Computed values

harmonic transition-state theory on rev-vdW-DF2 gives the reaction SiBr* + H* → HBr* + Si* on Mo/Si-terminated tetragonal MoSi2(110) (remark: this method missed its lab check on barriers; the path's real top is probably higher; only an estimate, as no saddle converged) a log10 of the site-normalized forward rate constant in s⁻¹ at unit coverages, 200 °C of -0.6, a log10 of the site-normalized forward rate constant in s⁻¹ at unit coverages, 300 °C of 1.7, a log10 of the site-normalized forward rate constant in s⁻¹ at unit coverages, 400 °C of 3.3 and a log10 of the reverse rate coefficient in s⁻¹ per surface site at 300 °C, for unit coverages of the reacting species of 9.0.
harmonic transition-state theory on RPBE//rev-vdW-DF2 gives the reaction Ru(chd)(CO)3* → Ru(cyclo[CH2CHCHCHCHCH])(CO)3* + H* on Al/Ru-terminated RuAl(110) (chd: 1,3-cyclohexadiene) (remark: the barrier may be far too high, as the path may not begin at the reactant's lowest pose) a log10(k_1/s⁻¹), forward step, T = 200 °C of -1.7, a log10(k_1/s⁻¹), forward step, T = 300 °C of 1.2, a log10(k_1/s⁻¹), forward step, T = 400 °C of 3.2 and a reactive sticking coefficient at 300 °C (log10) of -7.7.
harmonic transition-state theory on r2SCAN+rVV10//rev-vdW-DF2 gives MoI4(a) → MoI3(a) + I(a) on Si-terminated Mo3Si(110) predosed to a coverage of 14.8 H atoms/nm² (1.35 nm² cell) (remark: the same calculation in rev-vdW-DF2 missed its lab check on clean surfaces' barriers; the layer rearranges into a higher form than its reference, and a lower one may exist; an adsorbed state may be short-lived; may be too fast, as any rise to the separated fragments isn't counted) a log10(k_1/s⁻¹), forward step, T = 200 °C of 6.3, a log10(k_1/s⁻¹), forward step, T = 300 °C of 7.5 and a log10(k_1/s⁻¹), forward step, T = 400 °C of 8.3.
harmonic transition-state theory on RPBE//rev-vdW-DF2 gives CH3CCH* + O* → CH2CCH* + OH* on Ir(100) a log10 of the site-normalized forward rate constant in s⁻¹ at unit coverages, 200 °C of 1.0, a log10 of the site-normalized forward rate constant in s⁻¹ at unit coverages, 300 °C of 3.0, a log10 of the site-normalized forward rate constant in s⁻¹ at unit coverages, 400 °C of 4.5 and a log10 of the reverse rate coefficient in s⁻¹ per surface site at 300 °C, for unit coverages of the reacting species of 3.3.
harmonic transition-state theory on r2SCAN+rVV10//rev-vdW-DF2 predicts that the reaction Ru(C2H5)Cp(CO)2* → Ru(cyclo[CCHCHCHCH])(C2H5)(CO)2* + H* on Ru(10-15) precovered with 1.8 (Cp) per nm² (1.69 nm² cell) (remark: the same calculation in rev-vdW-DF2 missed its lab check on clean surfaces' barriers; may be too fast, as any rise to the separated fragments isn't counted) has a log10(k_1/s⁻¹), forward step, T = 200 °C of 12.4, a log10(k_1/s⁻¹), forward step, T = 300 °C of 12.2, a log10(k_1/s⁻¹), forward step, T = 400 °C of 12.1 and a decadic logarithm of the reactive sticking coefficient at 300 °C in the absence of blocking by the layer of 0.0.
harmonic transition-state theory on RPBE//rev-vdW-DF2 predicts that the reaction Ni(CH2CHCH2)(Cp)* + H* → Ni(CH2CHCH2)* + CpH* on Al-terminated NiAl(100) (remark: only an estimate, as no saddle converged) has a log10 of the site-normalized forward rate constant in s⁻¹ at unit coverages, 200 °C of 4.6, a log10 of the site-normalized forward rate constant in s⁻¹ at unit coverages, 300 °C of 6.1, a log10 of the site-normalized forward rate constant in s⁻¹ at unit coverages, 400 °C of 7.1 and a log10 of the reverse rate coefficient in s⁻¹ per surface site at 300 °C, for unit coverages of the reacting species of -3.0.
harmonic transition-state theory on RPBE//rev-vdW-DF2 gives the reaction Ti(CH3CH(CH3)O)4* → Ti(CH3CH(CH3)O)3* + CH3CH(CH3)O* on Si-terminated C54-TiSi2(111) precovered with 13.2 H per nm² (1.82 nm² cell) (remark: the surface itself rearranges; the layer has a lower arrangement that the search missed; the saddle has no imaginary mode on a rigid slab; the search may have missed a lower arrangement of the layer; may include a further rebuilding of the surface; may be too fast, as any rise to the separated fragments isn't counted; the reactant is unbound in this method, so this means little) a log10(k_1/s⁻¹), forward step, T = 200 °C of -0.1, a log10(k_1/s⁻¹), forward step, T = 300 °C of 2.3 and a log10(k_1/s⁻¹), forward step, T = 400 °C of 3.9.
harmonic transition-state theory on RPBE//rev-vdW-DF2 predicts that the reaction CH3C(CH3)NH* → CH3C(CH3)N* + H* on Al-terminated Ni2Al3(10-11) (remark: the surface itself rearranges) has a log10(k_1/s⁻¹), forward step, T = 200 °C of -2.0, a log10(k_1/s⁻¹), forward step, T = 300 °C of 0.8, a log10(k_1/s⁻¹), forward step, T = 400 °C of 2.7, a log10 of the reverse rate coefficient in s⁻¹ per surface site at 300 °C, for unit coverages of the reacting species of -0.8 and a reactive sticking coefficient at 300 °C (log10) of -6.3.
harmonic transition-state theory on optB88-vdW//rev-vdW-DF2 gives the reaction Cu(hfac)2* + H* → Cu(hfac)* + Hhfac* on Al-terminated θ-CuAl2(001) precovered with 10.9 H per nm² (1.83 nm² cell, Hhfac: hexafluoroacetylacetone (enol), hfac: hexafluoroacetylacetonate) (remark: the same calculation in rev-vdW-DF2 missed its lab check on clean surfaces' barriers; the surface itself rearranges; the layer rearranges into a higher form than its reference, and a lower one may exist; it may split as it lands; only an estimate, as no saddle converged; may be too fast, as any rise to the separated fragments isn't counted) a log10 of the site-normalized forward rate constant in s⁻¹ at unit coverages, 200 °C of 1.4, a log10 of the site-normalized forward rate constant in s⁻¹ at unit coverages, 300 °C of 3.4 and a log10 of the site-normalized forward rate constant in s⁻¹ at unit coverages, 400 °C of 4.8.
harmonic transition-state theory on RPBE//rev-vdW-DF2 gives the reaction Co(Me-amd)2* → Co(CH3NC(CH2)NCH3)(Me-amd)* + H* on Si-terminated CoSi2(111) precovered with 2.7 N(CH3)2 per nm² (1.49 nm² cell, Me-amd: N,N'-dimethylacetamidinate) (remark: an adsorbed state may be short-lived; may be too fast, as any rise to the separated fragments isn't counted; the reactant is unbound in this method, so this means little) a log10(k_1/s⁻¹), forward step, T = 200 °C of 3.2, a log10(k_1/s⁻¹), forward step, T = 300 °C of 4.9 and a log10(k_1/s⁻¹), forward step, T = 400 °C of 6.1.
harmonic transition-state theory on rev-vdW-DF2 predicts that the reaction Al(CH3)2Cl* → Al(CH3)2* + Cl* on Al-terminated Al3Ta(110) precovered with 8.6 Cl per nm² (1.4 nm² cell) (remark: this method missed its lab check on clean surfaces' barriers; the surface itself rearranges; an adsorbed state may be short-lived; the layer has a lower arrangement that the search missed; the layer rearranges into a higher form than its reference, and a lower one may exist; may include a further rebuilding of the surface; may be too fast, as any rise to the separated fragments isn't counted; the reactant is unbound in this method, so this means little) has a log10(k_1/s⁻¹), forward step, T = 200 °C of 4.0, a log10(k_1/s⁻¹), forward step, T = 300 °C of 5.9 and a log10(k_1/s⁻¹), forward step, T = 400 °C of 7.1.
harmonic transition-state theory on RPBE//rev-vdW-DF2 gives the reaction Rh(acac)(cod)* + O* → Rh(CH3C(O)CHC(CH2)O)(cod)* + OH* on Rh(211) precovered with 7.9 O per nm² (1.78 nm² cell, acac: acetylacetonate, cod: 1,5-cyclooctadiene) (remark: the surface itself rearranges; the layer rearranges into a higher form than its reference, and a lower one may exist; the barrier may be too high, as the path starts above the reactants' lowest state; may be too fast, as any rise to the separated fragments isn't counted) a log10 of the site-normalized forward rate constant in s⁻¹ at unit coverages, 200 °C of -12.1, a log10 of the site-normalized forward rate constant in s⁻¹ at unit coverages, 300 °C of -7.8 and a log10 of the site-normalized forward rate constant in s⁻¹ at unit coverages, 400 °C of -4.8.
harmonic transition-state theory on optB88-vdW//rev-vdW-DF2 gives the reaction CCHCHCHCCHCHC* → CHCHCCHCHCHC* + C* on Pt(111) (remark: the same calculation in rev-vdW-DF2 missed its lab check on barriers) a log10(k_1/s⁻¹), forward step, T = 200 °C of -2.3, a log10(k_1/s⁻¹), forward step, T = 300 °C of 0.3, a log10(k_1/s⁻¹), forward step, T = 400 °C of 2.1 and a log10 of the reverse rate coefficient in s⁻¹ per surface site at 300 °C, for unit coverages of the reacting species of 0.8.
harmonic transition-state theory on optB88-vdW//rev-vdW-DF2 gives the surface reaction AlH(CH3)2* → Al(CH3)2* + H* over Al3Sc(111) (Al/Sc termination) at a Me-amd coverage of 2.5 per nm² (2.03 nm² cell, Me-amd: N,N'-dimethylacetamidinate) (remark: the same calculation in rev-vdW-DF2 missed its lab check on clean surfaces' barriers) a log10(k_1/s⁻¹), forward step, T = 200 °C of 12.4, a log10(k_1/s⁻¹), forward step, T = 300 °C of 12.5, a log10(k_1/s⁻¹), forward step, T = 400 °C of 12.6, a log10 of the reverse rate coefficient in s⁻¹ per surface site at 300 °C, for unit coverages of the reacting species of 10.1 and a decadic logarithm of the reactive sticking coefficient at 300 °C in the absence of blocking by the layer of 0.0.
harmonic transition-state theory on optB88-vdW//rev-vdW-DF2 predicts that the dissociation of adsorbed SiH3SiH2 into adsorbed SiH3 and SiH2 on the Ru/Si-terminated (110) surface of CsCl-structured RuSi bearing 8.2 Si atoms per nm² (0.97 nm² cell) (remark: the same calculation in rev-vdW-DF2 missed its lab check on clean surfaces' barriers; the surface itself rearranges; an adsorbed state may be short-lived) has a log10(k_1/s⁻¹), forward step, T = 200 °C of 7.2, a log10(k_1/s⁻¹), forward step, T = 300 °C of 7.8 and a log10(k_1/s⁻¹), forward step, T = 400 °C of 8.3.
harmonic transition-state theory on rev-vdW-DF2 gives Br atom transfer from adsorbed MoOBr3 to the Si-terminated Mo5Si3(110) surface, leaving MoOBr2* (remark: this method missed its lab check on barriers; the barrier may be too low, as DFT didn't follow the whole path) a log10(k_1/s⁻¹), forward step, T = 200 °C of 9.8, a log10(k_1/s⁻¹), forward step, T = 300 °C of 10.3, a log10(k_1/s⁻¹), forward step, T = 400 °C of 10.6 and a log10 of the reverse rate coefficient in s⁻¹ per surface site at 300 °C, for unit coverages of the reacting species of 2.9.
harmonic transition-state theory on rev-vdW-DF2 gives AlHCl2* → AlCl2* + H* on Co(0001) (remark: this method missed its lab check on barriers; a bond is so stretched that an adsorbate may be little more than its pieces; no saddle, as the path falls straight to the products) a log10(k_1/s⁻¹), forward step, T = 200 °C of 12.6, a log10(k_1/s⁻¹), forward step, T = 300 °C of 12.5 and a log10(k_1/s⁻¹), forward step, T = 400 °C of 12.4.
harmonic transition-state theory on rev-vdW-DF2 predicts that the reaction H2* → 2 H* on Mo(321) precovered with 2.4 (Cp) per nm² (1.67 nm² cell) (remark: this method missed its lab check on clean surfaces' barriers; the layer has a lower arrangement that the search missed) has a log10(k_1/s⁻¹), forward step, T = 200 °C of 12.8, a log10(k_1/s⁻¹), forward step, T = 300 °C of 12.9, a log10(k_1/s⁻¹), forward step, T = 400 °C of 12.9, a log10 of the reverse rate coefficient in s⁻¹ per surface site at 300 °C, for unit coverages of the reacting species of 4.8 and a decadic logarithm of the reactive sticking coefficient at 300 °C in the absence of blocking by the layer of 0.0.
harmonic transition-state theory on RPBE//rev-vdW-DF2 gives the reaction RhCl3* → RhCl2* + Cl* on Si-terminated MnP-type RhSi(011) (axes b < a < c) precovered with 20.2 Rh per nm² (1.58 nm² cell) (remark: an adsorbed state may be short-lived; it may split as it lands; the saddle is mainly another motion than the bond's breaking; may be too fast, as any rise to the separated fragments isn't counted) a log10(k_1/s⁻¹), forward step, T = 200 °C of 10.2, a log10(k_1/s⁻¹), forward step, T = 300 °C of 10.6 and a log10(k_1/s⁻¹), forward step, T = 400 °C of 10.9.
harmonic transition-state theory on rev-vdW-DF2 predicts that the reaction NiCl* + H* → Ni* + HCl* on Ni/Si-terminated NiSi(010) (axes b < a < c) (remark: this method missed its lab check on barriers; the surface itself rearranges) has a log10 of the site-normalized forward rate constant in s⁻¹ at unit coverages, 200 °C of -2.0, a log10 of the site-normalized forward rate constant in s⁻¹ at unit coverages, 300 °C of 0.7, a log10 of the site-normalized forward rate constant in s⁻¹ at unit coverages, 400 °C of 2.7 and a log10 of the reverse rate coefficient in s⁻¹ per surface site at 300 °C, for unit coverages of the reacting species of 11.4.
harmonic transition-state theory on RPBE//rev-vdW-DF2 gives F loss from WOF4* to give WOF3* and F* on the Si-terminated (112) facet of tetragonal-phase WSi2 already carrying 18.5 W adatoms per nm² (1.24 nm² cell) (remark: an adsorbed state may be short-lived; it may split as it lands; the layer is metastable; only an estimate, as no saddle converged; may be too fast, as any rise to the separated fragments isn't counted) a log10(k_1/s⁻¹), forward step, T = 200 °C of 12.7, a log10(k_1/s⁻¹), forward step, T = 300 °C of 12.7 and a log10(k_1/s⁻¹), forward step, T = 400 °C of 12.7.
harmonic transition-state theory on r2SCAN+rVV10//rev-vdW-DF2 predicts that the reaction CH2OH* → HCHO* + H* on Si-terminated ZrSi2(021) (axes c < a < b) (remark: the same calculation in rev-vdW-DF2 missed its lab check on barriers) has a log10(k_1/s⁻¹), forward step, T = 200 °C of 5.8, a log10(k_1/s⁻¹), forward step, T = 300 °C of 7.0, a log10(k_1/s⁻¹), forward step, T = 400 °C of 7.9 and a log10 of the reverse rate coefficient in s⁻¹ per surface site at 300 °C, for unit coverages of the reacting species of 2.7.
harmonic transition-state theory on RPBE//rev-vdW-DF2 gives the reaction Si2Cl6* → 2 SiCl3* on Co/Si-terminated CoSi(100) precovered with 1.3 iPr-amd per nm² (1.56 nm² cell, iPr-amd: N,N'-diisopropylacetamidinate) (remark: only an estimate, as no saddle converged; may be too fast, as any rise to the separated fragments isn't counted; the reactant is unbound in this method, so this means little) a log10(k_1/s⁻¹), forward step, T = 200 °C of -0.3, a log10(k_1/s⁻¹), forward step, T = 300 °C of 2.0 and a log10(k_1/s⁻¹), forward step, T = 400 °C of 3.5.
harmonic transition-state theory on rev-vdW-DF2 gives the reaction TaNI3* → TaNI2* + I* on N-terminated ε-TaN(10-11) (remark: this method missed its lab check on barriers; the saddle has no imaginary mode on a rigid slab) a log10(k_1/s⁻¹), forward step, T = 200 °C of 12.2, a log10(k_1/s⁻¹), forward step, T = 300 °C of 12.2, a log10(k_1/s⁻¹), forward step, T = 400 °C of 12.2 and a log10 of the reverse rate coefficient in s⁻¹ per surface site at 300 °C, for unit coverages of the reacting species of 7.0.
harmonic transition-state theory on r2SCAN+rVV10//rev-vdW-DF2 predicts that the reaction cyclo[C(CH3)(SiI)CHCHCHCH]* → cyclo[C(CH3)(Si)CHCHCHCH]* + I* on Sc/Si-terminated ScSi(010) (axes c < a < b) (remark: the same calculation in rev-vdW-DF2 missed its lab check on barriers) has a log10(k_1/s⁻¹), forward step, T = 200 °C of 12.1, a log10(k_1/s⁻¹), forward step, T = 300 °C of 12.2, a log10(k_1/s⁻¹), forward step, T = 400 °C of 12.3 and a log10 of the reverse rate coefficient in s⁻¹ per surface site at 300 °C, for unit coverages of the reacting species of -11.6.
harmonic transition-state theory on r2SCAN+rVV10//rev-vdW-DF2 predicts that the formation of MoO2(NH2)Br* and HBr* from MoO2(HBr)(NH2)Br* on the Mo/N-terminated (001) facet of β-phase Mo2N (remark: the same calculation in rev-vdW-DF2 missed its lab check on barriers; the program warned about an electronic state; no saddle was found on the path) has a log10(k_1/s⁻¹), forward step, T = 200 °C of 10.2, a log10(k_1/s⁻¹), forward step, T = 300 °C of 11.0, a log10(k_1/s⁻¹), forward step, T = 400 °C of 11.5 and a log10 of the reverse rate coefficient in s⁻¹ per surface site at 300 °C, for unit coverages of the reacting species of 9.6.
harmonic transition-state theory on rev-vdW-DF2 predicts that the reaction Ti(N(CH3)2)2(HCl)N* → Ti(N(CH3)2)2N* + HCl* on N/Ti-terminated TiN(100) (remark: this method missed its lab check on barriers; only an estimate, as no saddle converged; a reactant or product has no intact minimum) has a log10(k_1/s⁻¹), forward step, T = 200 °C of 5.7, a log10(k_1/s⁻¹), forward step, T = 300 °C of 6.7 and a log10(k_1/s⁻¹), forward step, T = 400 °C of 7.4.
harmonic transition-state theory on rev-vdW-DF2 predicts that the dissociation of Ni(CO)4* into Ni(CO)3* and CO* on the Si-terminated NiSi2(111) slab precovered by CH3 at 5.2 per nm² (1.15 nm² cell) (remark: this method missed its lab check on clean surfaces' barriers; may be too fast, as any rise to the separated fragments isn't counted) has a log10(k_1/s⁻¹), forward step, T = 200 °C of 5.4, a log10(k_1/s⁻¹), forward step, T = 300 °C of 6.3 and a log10(k_1/s⁻¹), forward step, T = 400 °C of 6.9.
harmonic transition-state theory on RPBE//rev-vdW-DF2 predicts that the reaction Al(CH3)2* + ZrF4* → Al(CH3)2F* + ZrF3* on Al-terminated D023-ZrAl3(110) (remark: the saddle has no imaginary mode on a rigid slab) has a log10 of the site-normalized forward rate constant in s⁻¹ at unit coverages, 200 °C of 6.6, a log10 of the site-normalized forward rate constant in s⁻¹ at unit coverages, 300 °C of 7.7, a log10 of the site-normalized forward rate constant in s⁻¹ at unit coverages, 400 °C of 8.5 and a log10 of the reverse rate coefficient in s⁻¹ per surface site at 300 °C, for unit coverages of the reacting species of 10.2.